Computed values

Compound; System; Functional; Remark; Result
RuAl(110)/Pca2_1-Hf0.5Zr0.5O2(001)/RuAl(110) heterostructure under short-circuit boundary conditions; 8 cation layers, ordered alloy, CsCl-structure RuAl lattice-matched to the film, abrupt monodomain, P measured from cubic fluorite, top interface with an extra 1/2 O per outermost cation, polarization directed toward the top interface; PBEsol on r²SCAN+rVV10 geometries; the same calculation in HSE06 missed its lab check; "electron Schottky barrier height with polarization pointing away from the interface 1.37 eV; electron injection barrier at the electrode to which the polarization points 1.43 eV; EF − EV at the interface that the polarisation points away from 2.67 eV; EF − EV at the interface that the polarisation points towards 2.60 eV"
shorted ferroelectric capacitor with P4mm PbTiO3(001) meeting the terminal Ni plane of NiAl(001) at both interfaces; 16 cation planes thick, TiO2 bottom and PbO top terminations, NiAl electrodes in the CsCl structure coherently strained to the film, atomically sharp monodomain model, downward polarization (away from the top interface); r²SCAN+rVV10; "the same calculation in HSE06 missed its lab check; carriers spilled into the film in r2SCAN+rVV10, so barriers and fields reflect a pinned band edge, not the interface"; "electron Schottky barrier height with polarization pointing away from the interface 0.90 eV; electron injection barrier at the electrode to which the polarization points -0.45 eV; EF − EV at the interface that the polarisation points away from 1.06 eV; EF − EV at the interface that the polarisation points towards 2.41 eV"
MFM capacitor at V = 0 (film: Pca21 Hf0.5Zr0.5O2 (001), both electrodes: TiN (111) with N termination); 8 cation planes (ordered alloy), rock-salt TiN under strain to fit the film, abrupt single-domain interfaces, polarization taken relative to cubic fluorite, top interface missing 1/2 O per outermost cation, polarized toward the top interface; PBEsol with a finer k-mesh on r²SCAN+rVV10 geometries; "the same calculation in HSE06 missed its lab check; an electrode reconstructed"; "electron Schottky barrier height with polarization pointing away from the interface 2.25 eV; electron injection barrier at the electrode to which the polarization points 2.44 eV; EF − EV at the interface that the polarisation points away from 1.82 eV; EF − EV at the interface that the polarisation points towards 1.63 eV"
short-circuited TiN(111)/HfO2(100)/TiN(111) heterostructure with N-terminated TiN and with HfO2 in the tetragonal P42/nmc phase; d = 8 cation planes, strain-clamped to the polar phase, pseudocubic (pc) setting, in-plane 4-fold axis along the polar phase's long axis, rock-salt TiN coherently strained to it, sharp single-domain model; HSE06 band edges on the r²SCAN+rVV10 line-up; "this method missed its lab check; an electrode reconstructed"; "electron barrier height averaged over both interfaces 2.25 eV; hole barrier height averaged over both interfaces 3.94 eV"
short-circuited VN(111)/wz-Ga0.67Sc0.33N(0001)/VN(111) heterostructure with each electrode terminated by its N plane; ferroelectric: 8 cation layers, single domain, ordering: zigzag minority-cation chains, electrodes: rock-salt VN strained to the ferroelectric, interfaces: abrupt; RPBE on r²SCAN+rVV10 geometries; "the same calculation in HSE06 missed its lab check; an electrode reconstructed"; "electron Schottky barrier height with polarization pointing away from the interface 2.41 eV; electron injection barrier at the electrode to which the polarization points 2.06 eV; EF − EV at the interface that the polarisation points away from 0.74 eV; EF − EV at the interface that the polarisation points towards 1.09 eV"
orthorhombic (Pca2_1) Hf0.5Zr0.5O2(001) ferroelectric capacitor with Mo(110) electrodes at zero bias; 8 cation layers thick, ordered cation sublattice, bcc Mo matched to the film's in-plane cell, single-domain model with abrupt interfaces, polarization taken relative to cubic fluorite, W-substituted first electrode plane at the top interface, polarization pointing toward that interface; r²SCAN+rVV10; the same calculation in HSE06 missed its lab check; "electron Schottky barrier height with polarization pointing away from the interface 1.57 eV; electron injection barrier at the electrode to which the polarization points 2.00 eV; EF − EV at the interface that the polarisation points away from 3.04 eV; EF − EV at the interface that the polarisation points towards 2.61 eV"
short-circuited TiN(111)/wz-Al0.67Sc0.33N(0001)/TiN(111) heterostructure with each electrode terminated by its Ti plane; 8 cation planes thick, ordered alloy with zigzag chains of the rarer cation, rock-salt TiN strained to fit the film, single domain, with Al in place of the metal of the electrode's first plane at its top interface, polarized toward the top interface; r²SCAN+rVV10; "the same calculation in HSE06 missed its lab check; the electrode is strained by up to 5.6%"; "electron Schottky barrier height with polarization pointing away from the interface 0.67 eV; electron injection barrier at the electrode to which the polarization points 1.65 eV; EF − EV at the interface that the polarisation points away from 2.71 eV; EF − EV at the interface that the polarisation points towards 1.73 eV"
MFM capacitor at V = 0 (film: Pca21 Hf0.5Zr0.5O2 (001), both electrodes: TaN (111) with Ta termination); 8 cation planes thick, ordered alloy, rock-salt TaN strained to fit the film, abrupt single-domain model, polarization counted from cubic fluorite, with 1 O removed for each outermost cation at its top interface, polarized away from the top interface; TASK on r²SCAN+rVV10 geometries; the same calculation in HSE06 missed its lab check; "electron Schottky barrier height with polarization pointing away from the interface 1.86 eV; electron injection barrier at the electrode to which the polarization points 2.19 eV; EF − EV at the interface that the polarisation points away from 3.49 eV; EF − EV at the interface that the polarisation points towards 3.16 eV"
short-circuited LaNiO3(001)/Hf0.5Zr0.5O2(001)/LaNiO3(001) capacitor with a polar Pca2_1 film and NiO2-terminated electrodes; 8 cation planes thick, ordered alloy, cubic perovskite LaNiO3 strained to fit the film, abrupt single-domain model, polarization counted from cubic fluorite; r²SCAN+rVV10; "the same calculation in HSE06 missed its lab check; the electrode is strained by up to 6.2%; an electrode reconstructed; a band edge is near the Fermi level in r2SCAN+rVV10, so carriers may spill into the film"; "electron Schottky barrier height with polarization pointing away from the interface 4.52 eV; electron injection barrier at the electrode to which the polarization points 4.34 eV; EF − EV at the interface that the polarisation points away from 0.09 eV; EF − EV at the interface that the polarisation points towards 0.27 eV"
short-circuited VN(111)/wz-Al0.86B0.14N(0001)/VN(111) heterostructure with each electrode terminated by its V plane; monodomain ordered-alloy slab of 8 cation planes, minority cations forming zigzag chains, NaCl-structure VN strained to be commensurate with the slab; HSE06 band edges on the r²SCAN+rVV10 line-up; "this method missed its lab check; an interface reacted; sensitive to spin"; "electron Schottky barrier height with polarization pointing away from the interface 2.28 eV; electron injection barrier at the electrode to which the polarization points 2.56 eV; EF − EV at the interface that the polarisation points away from 3.60 eV; EF − EV at the interface that the polarisation points towards 3.32 eV"
short-circuited TaC(111)/wz-Zn0.67Mg0.33O(0001)/TaC(111) heterostructure with each electrode terminated by its Ta plane; monodomain ordered-alloy slab of 8 cation planes, minority cations forming zigzag chains, NaCl-structure TaC strained to be commensurate with the slab; HSE06 band edges on the r²SCAN+rVV10 line-up; "this method missed its lab check; an interface reacted; a band edge is near the Fermi level in r2SCAN+rVV10, so carriers may spill into the film"; "electron Schottky barrier height with polarization pointing away from the interface 0.42 eV; electron injection barrier at the electrode to which the polarization points 0.12 eV; EF − EV at the interface that the polarisation points away from 3.04 eV; EF − EV at the interface that the polarisation points towards 3.34 eV"
metal-ferroelectric-metal stack of (001)-oriented P4mm PbZr0.5Ti0.5O3 and V(001) electrodes at zero bias; 16 cation planes thick, ending in (Zr,Ti)O2 below and PbO above, ordered alloy, bcc V strained to fit the film, single domain, polarized toward the top interface; PBEsol with a finer k-mesh on r²SCAN+rVV10 geometries; "the same calculation in HSE06 missed its lab check; the electrode is strained by up to 5.3%; a band edge is near the Fermi level in r2SCAN+rVV10, so carriers may spill into the film"; "electron Schottky barrier height with polarization pointing away from the interface 0.07 eV; electron injection barrier at the electrode to which the polarization points 0.49 eV; EF − EV at the interface that the polarisation points away from 2.32 eV; EF − EV at the interface that the polarisation points towards 1.90 eV"
short-circuited Au(111)/wurtzite Zn0.67Mg0.33O(0001)/Au(111) capacitor; 8 cation layers thick, ordered alloy with minority cations in zigzag chains, fcc Au strained to match the film, abrupt interfaces, single domain; RPBE on r²SCAN+rVV10 geometries; "the same calculation in HSE06 missed its lab check; an electrode reconstructed"; "electron Schottky barrier height with polarization pointing away from the interface 0.94 eV; electron injection barrier at the electrode to which the polarization points 0.41 eV; EF − EV at the interface that the polarisation points away from 0.91 eV; EF − EV at the interface that the polarisation points towards 1.45 eV"
a shorted capacitor of polar (Pca21) HfO2 (001) between Mo(110) electrodes; 8 cation planes thick, bcc Mo strained to fit the film, abrupt single-domain model, polarization counted from cubic fluorite, with 1/2 O added for each outermost cation at its top interface, polarized toward the top interface; TASK on r²SCAN+rVV10 geometries; the same calculation in HSE06 missed its lab check; "electron Schottky barrier height with polarization pointing away from the interface 2.29 eV; electron injection barrier at the electrode to which the polarization points 2.08 eV; EF − EV at the interface that the polarisation points away from 3.53 eV; EF − EV at the interface that the polarisation points towards 3.74 eV"